Simulation summary

At the DFT-HSE06 level, Ti2AlN (R-3m) shows a calculated energy band gap of 0.00 eV. In the lab, Ti2AlN (MAX phase, P63/mmc) shows a band gap of 0 eV (a metal, no gap).